Simulation summary

According to DFT (r2SCAN), HfIrGa₅ in P4/mmm has a calculated E_g (with SOC) of 0.00 eV.
At the r²SCAN+U level, Ge2W9O27 in Cm shows a calculated E_g (with SOC) of 0.00 eV.
At the hybrid DFT (HSE06) level, SrAgTe₂ in I4/mmm shows a calculated E_g (with SOC) of 0.00 eV.
According to DFT (r2SCAN), CoSn₄ in Ccce has a calculated E_g (with SOC) of 0.00 eV.
At the DFT (r2SCAN) level, Ni₆SnGe in P4/mmm shows a calculated E_g (with SOC) of 0.00 eV.
At the hybrid DFT (HSE06) level, Ba₂InP₂ in Cmc2₁ shows a calculated E_g (with SOC) of 0.00 eV.
According to r²SCAN+rVV10, Ca₃Bi₅ in I-4m2 has a calculated E_g (with SOC) of 0.00 eV.
According to hybrid DFT (HSE06), Ca₃Rh₂Bi₄ in C2/m has a calculated E_g (with SOC) of 0.00 eV.
At the DFT (r2SCAN) level, Ta₆W₅Cr in Immm shows a calculated E_g (with SOC) of 0.00 eV.
In the lab, UPt (phase not stated) shows a band gap of 0 eV (a metal, no gap). According to DFT (r2SCAN), UPt in Cmcm has a calculated E_g (with SOC) of 0.00 eV.
According to DFT (r2SCAN), Sc2PtSe in Cmcm has a calculated E_g (with SOC) of 0.00 eV.
According to DFT (r2SCAN), BaPdPtAs₂ in I4/mmm has a calculated E_g (with SOC) of 0.00 eV.